First-principles data

Compound	Space group	Functional	Result
Ga2C4As2N2H16Se7	C2/c	HSE06	computed band gap 3.0 eV
orthorhombic calcium titanate	#62	G₀W₀@r2SCAN	computed excess of the least direct gap over the band gap by G0W0, before the exciton 0.00 eV
HfTi2N4	Cmcm	r2SCAN	formation energy -1.7 eV/atom
Be2PSb3Si2	#5	PBEsol, with the gap widened to HSE06's	electronic permittivity with the gap widened to HSE06's 11.6; static permittivity with the gap widened to HSE06's 12.3
OsSbTe	#14	HSE06	computed least direct gap 1.78 eV
Pd5CdP	P4/mmm	r2SCAN	formation energy -0.5 eV/atom
LaS3Sc	#62	G0W0 with spin-orbit coupling	computed band gap 3.4 eV
Co7Ir	#225	r2SCAN	net magnetic moment 1.8 μB/atom